Formula; Symmetry; System; Theory; Remark; Result; measured
white tin (tin); -; -1.2% biaxial strain in the (100) plane; DFT (PBEsol); -; resistivity at 300 K 9.1 μΩ cm; unstrained Sn (white, I41/amd): resistivity 11 μΩ cm (298 K)
tetragonal NaRbS; P4/nmm, #129; -1% uniaxial strain along [001]; DFT-LDA; -; "energy relative to the unstrained cell 0.225 meV/atom; uniaxial stress, positive in tension -0.289 GPa"; -
rhombohedral ordered MgMnS1.5Se0.5; R3m, #160; -; SOGGA; not the ground state; formation energy -0.79 eV per atom; -
wurtzite zinc sulphide; -; -1.6% uniaxial strain along [11-20]; HSE06 hybrid DFT; -; calculated band gap 3.26 eV; unstrained ZnS (2H, P63mc): band gap 3.91 eV (2 K, gap at Gamma)
hexagonal titanium monosulfide; P-6m2, #187; -; GFN1-xTB (tight binding); -; lowest optical phonon at the zone centre (negative if imaginary) 242.8 cm⁻¹; -
tetragonal Cd3Ir2Fe; P4/mmm, #123; on the lattice of FeIr2Al3; HSE06 hybrid DFT; -; net magnetic moment 0.51 μB per atom; -
tetragonal ordered ZnS0.5Se0.25Te0.25; I-4, #82; -; r2SCAN meta-GGA; -; formation energy -0.82 eV per atom; -
monoclinic CdSbO2F; P21/m, #11; +0.5% biaxial strain in the (100) plane; r2SCAN+D3(BJ); -; "lattice constant a 5.229 Å; lattice constant b 3.962 Å; lattice constant c 7.452 Å; density 6.171 g/cm³; mean distance to the nearest neighbour 2.055 Å; shortest distance from O to its first shell of neighbours 1.959 Å"; -